{"formula": "Sc2PtAg", "sg": "P4/mmm", "xc": "r2SCAN", "Bader volume averaged over Sc sites [Å^3]": 10.9, "Bader volume averaged over Pt sites [Å^3]": 28.4, "Bader volume averaged over Ag sites [Å^3]": 24.1}
{"formula": "C48H26S2", "sg": "C2", "xc": "r2SCAN+rVV10", "splitting of the top two valence bands [eV]": 0.06}
{"formula": "Y3PdPt8", "sg": "R3m", "xc": "r2SCAN", "C_abs/V of a small sphere in water (400–700 nm) [μm²/μm³]": 14, "C_abs/V of a small sphere in water (700–1350 nm) [μm²/μm³]": 5.0}
{"formula": "K6Mn3Br14", "sg": "P3", "xc": "r2SCAN+U+rVV10", "K 3p orbital occupancy per atom": 6.0, "occupied K 3p band center relative to the valence band maximum [eV]": -12.27, "Mn 3d orbital occupancy per atom": 5.2, "occupied Mn 3d band center relative to the valence band maximum [eV]": -3.35, "Br 4p orbital occupancy per atom": 5.6, "occupied Br 4p band center relative to the valence band maximum [eV]": -1.70}